Crystal  Theory  Remark  Result
cubic ScS(100)/cubic Fe₄N(100) junction  r2SCAN+rVV10  -  work of separation 2.21 J/m²; shortest distance across 2.55 Å; contact potential -1.44 eV
trigonal BaMg₂P₂(0001)/tetragonal CuGaS₂(110) junction  r2SCAN+rVV10  -  work of separation 0.925 J/m²; shortest distance across 2.28 Å; interface dipole -1.79 eV
orthorhombic P(010)/hexagonal InGaO₃(101̄2) junction  r2SCAN+rVV10  -  work of separation 0.622 J/m²; shortest distance across 1.57 Å; interface dipole -0.907 eV
Rh(001) bonded to BaO-terminated BaSnO₃(001)  r2SCAN+rVV10  this method failed a lab check: a work of adhesion's change between two substrates  work of separation 1.09 J/m²; work of adhesion (at most twice the metal's surface energy) 1.09 J/m²; contact angle 130 degrees
cubic SrN₂O₆(110)/chalcopyrite AgGaTe₂(110) junction  r2SCAN+rVV10  -  work of separation 0.210 J/m²; shortest distance across 2.10 Å; interface dipole 0.142 eV
Pm-3m K3OI(110) on R-3c Al2O3(01-12), fit 2  r2SCAN+rVV10  -  work of separation 0.272 J/m²; shortest distance across 2.76 Å; interface dipole -0.741 eV
cubic YNiBi(110)/monoclinic SrNb₂O₆(010) junction  r2SCAN+rVV10  -  work of separation 1.07 J/m²; shortest distance across 1.94 Å; interface dipole 0.259 eV
tetragonal TbPO₄(110)/monoclinic ScAl₃N₄(010) [wurtzite (11-20)] junction  r2SCAN+rVV10  -  work of separation 0.921 J/m²; shortest distance across 1.86 Å; interface dipole -0.0373 eV
tetragonal MgF₂(100)/orthorhombic perovskite BaTiO₃(100) junction  r2SCAN+rVV10  -  work of separation 0.650 J/m²; shortest distance across 1.96 Å; interface dipole 0.644 eV
Pm-3m RuAl(100) on R-3m KNdTe2(10-14)  r2SCAN+rVV10  this method failed a lab check: work of separation  work of separation 1.99 J/m²
MAX-phase V₂GaC(0001)/orthorhombic HfSi₂(010) junction  r2SCAN+rVV10  -  work of separation 5.32 J/m²; shortest distance across 2.48 Å; contact potential -0.575 eV
face-centered cubic Pt(100)/orthorhombic Bi₂TeO₅(100) junction  r2SCAN+rVV10  this method failed a lab check: work of separation  work of separation 1.22 J/m²
hexagonal Ti(0001)/fcc Ni(111) junction  r2SCAN+rVV10  -  work of separation 5.70 J/m²; shortest distance across 2.30 Å
CsCl-type HoMg(110)/rhombohedral Zr₃O(101̄1) junction  r2SCAN+rVV10  -  work of separation 2.43 J/m²; shortest distance across 2.32 Å; contact potential 0.540 eV
tetragonal SrS₂(100)/tetragonal BiOCl(001) junction, fit 2  r2SCAN+rVV10  -  work of separation 0.380 J/m²; shortest distance across 3.12 Å; interface dipole -0.0896 eV
rhombohedral Al₄C₃(0001)/cubic BP(110) junction, fit 3  r2SCAN+rVV10  -  work of separation 0.534 J/m²; shortest distance across 2.68 Å; interface dipole -0.976 eV